Computed values

* C3Se8 (space group P-1, triclinic): r2SCAN+D3(BJ) distance from C to its farthest first-shell neighbor 1.866 Å
* C6H5NO3 (space group P2_1/m, monoclinic), external pressure of 4 GPa: HSE06+D3 distance from C to its farthest first-shell neighbor 1.486 Å, ΔV/V_0 -15.71 %
* C16H8Br8GaS4Se8 (space group C2/c, monoclinic), ε_[001] = -1%, uniaxial: r2SCAN+D3(BJ) distance from C to its farthest first-shell neighbor 1.358 Å
* C12H16NiO2S8 (space group P-1, triclinic): r2SCAN+D3(BJ) distance from C to its farthest first-shell neighbor 1.393 Å
* Ti2CN (space group C2/m, monoclinic), ε_[100] = +3%, uniaxial: r2SCAN distance from C to its farthest first-shell neighbor 2.170 Å, avg. transverse strain ε_T -0.569 %
* Nb8Sn3AuC4 (space group Imm2, orthorhombic), external pressure of 1.5 GPa: r2SCAN distance from C to its farthest first-shell neighbor 2.205 Å, ΔV/V_0 -0.838 %
* CS2 (space group Cmce, orthorhombic), external pressure of 2 GPa: HSE06+D3 distance from C to its farthest first-shell neighbor 1.540 Å, ΔV/V_0 -22.46 %
* C12H12N2Te2 (space group P-1, triclinic): r2SCAN+D3(BJ) distance from C to its farthest first-shell neighbor 1.492 Å